## BeOs2Si (Fm-3m, #225), (110) slab, film 4.1 angstroms in thickness
GGA-PBEsol results
surface energy: 2.91 J/m2

## Zn2SeTe (R3m), (11-20) surface, 6.3 Å film
PW91 results
remark: doubtful: it includes the strain energy of another functional's geometry
surface energy: 0.27 J/m2

## Ti2HfCN2 (Immm, #71), (001) slab, film 13.9 angstroms in thickness
GGA-PBE results
surface energy: 2.57 J/m2

## CrFeTe2 (P-3m1), (10-10) surface, 13.9 Å film
GGA-PBEsol results
surface energy: 0.80 J/m2

## NiO (Fm-3m), (110) surface, 7.2 Å film
LDA results
remark: doubtful
surface energy: 1.30 J/m2

## NbAsP (C2/m, #12), (100) slab, film 7.9 angstroms in thickness
GGA-PBEsol results
surface energy: 2.32 J/m2

## FeSeS (Pmn21, #31), (100) slab, film 3.5 angstroms in thickness
MACE-MPA-0 (machine-learned potential) results
surface energy: 0.78 J/m2

## ordered Sn0.5Si0.5O2 (I-4, #82), (100) slab, film 5.3 angstroms in thickness
GGA-PBEsol results
surface energy: 0.56 J/m2